r2SCAN predicts that interstitial Ti in Si2CN4 [Aea2] has a QTAIM charge of the Ti atom with the defect in the +3 charge state of 1.87 e, a QTAIM charge of the Ti atom with the defect in the +2 charge state of 1.57 e, a QTAIM charge of the Ti atom with the defect in the +1 charge state of 1.65 e, a QTAIM charge of the Ti atom with the defect in the 0 charge state of 1.75 e, a QTAIM charge of the Ti atom with the defect in the -1 charge state of 1.70 e and a QTAIM charge of the Ti atom with the defect in the -2 charge state of 1.70 e.